With r2SCAN+rVV10, we obtain for the (110) surface of BeCdO2 (space group I-42d) (4.9 Å film) a computed band gap of 2.3 eV.

Calculations on ordered Ga0.5Al0.5As0.25Sb0.75 (010) (space group Cm) (6.4 Å film) with r²SCAN yield an electron affinity of 4.8 eV.

With r2SCAN+SOC, we obtain for a neutral native palladium interstitial in Au7Pd (space group Fm-3m) (32-atom cell) a density of states within about 0.4 eV of the Fermi level of 0.306 states/eV per atom.

With optB88-vdW, we obtain for a sheet of Ta2CSb2 (space group R-3m) (1 layer) a density of states within about 0.2 eV of the Fermi level of 0.434 states/eV per atom.

With mBEEF, we obtain for tantalum at the vanadium position in WV4Ti (space group F-43m) (1 in 16) a density of states within about 0.4 eV of the Fermi level of 1.254 states/eV per atom.

Calculations on Hg substituting for In (next to 6 Cu and 6 In) in CuIn (space group C2/m) (1 in 15) with PBEsol yield a substitution energy of -0.1 eV.

Calculations on Rh6Mg5Te (010) (space group Cmmm) (6.6 Å film) with PET-OMat-S (machine-learned potential) yield a surface energy of 1.5 J/m2.

Calculations on a two-dimensional structure of ZnSn2O3 (space group Pmmn) (1 layer) with HISS yield an electron affinity of 2.3 eV.

With r2SCAN+D3(BJ), we obtain for a two-dimensional structure of InClBr2 (space group P1) (1 layer) a cleavage energy of 0.2 J/m2.

With LDA, we obtain for bismuth at the tin position in SnTi2 (space group P63/mmc) (1 in 12) (remark: doubtful: the average over energy may be far from the value at the Fermi level itself, and can even change the other way) a density of states within about 0.4 eV of the Fermi level of 1.013 states/eV per atom.

Calculations on Re substituting for W (6-fold site) in W5Si3 (space group C2/c) (1 in 20) with r²SCAN yield a substitution energy of 0.1 eV.

Calculations on nickel at the aluminum position in AlPd2Pt (space group Fmmm) (1 in 8) with PBEsol yield a density of states within about 0.4 eV of the Fermi level of 0.772 states/eV per atom, a spin polarisation near the Fermi level of -9.92 %, a net spin moment of the cell of 1.477 μB and a largest spin moment on one atom of 0.833 μB.

With MGGAC, we obtain for a neutral cadmium monovacancy in CdO (cadmium oxide) (space group I4/m) (24-atom cell) a net spin moment of the cell of 0.001 μB and a largest spin moment on one atom of 0.690 μB.

Calculations on a neutral Ga-on-Al antisite in GaAlSe3 (space group R3c) (30-atom cell) with rVV10 yield a computed gap between filled and empty levels of 0.000 eV.

Calculations on Zn3Cd3STe5 (space group P1) with r²SCAN yield a lattice constant a of 4.355 Å, a lattice constant b of 7.240 Å and a lattice constant c of 11.63 Å.

Calculations on SnCaS2 (100) (space group P4/nmm) (8.1 Å film) with r²SCAN yield an electron affinity of 3.2 eV.